WC predicts that InSbNb2O8 (space group C2, monoclinic) (remark: doubtful: it includes the strain energy of another functional's geometry) has an E_mix (ref. InNbO4 and SbNbO4, both C2/c) of 9.350 meV atom⁻¹.